Calculated properties

compound & case & method & remark & result \\
\hline
gas-phase dissociative ionization e⁻ + SiF(OEt) → SiF + OEt⁺ (rearranged) + 2 e⁻ & - & CCSD(T)//ωB97X-D3(BJ) & not checked against measurements & thermochemical threshold Eth(0 K) 11.33 eV \\
amorphous silicon oxycarbide with 9% C and no H (modelled as Si42C10O64) & reaction Si-C + H2 → Si-H + H-C of one molecule with one Si-C bond, at one 1.92 Å bond picked as typical, with the attacked Si bonded to 2 O and 2 C, and the leaving C to 4 Si at angles of 100°, 110° and 113° to the bond & r²SCAN+rVV10 & the glass is a bond-switching model & calculated HOMO–LUMO gap at Γ of the initial molecule-free cell 5.06 eV; calculated zone-centre energy gap of the cell before the neighbouring molecule reacts 5.08 eV; calculated Eg(Γ) at the transition state 4.27 eV; calculated product-state energy gap of the cell at the Gamma point 4.90 eV \\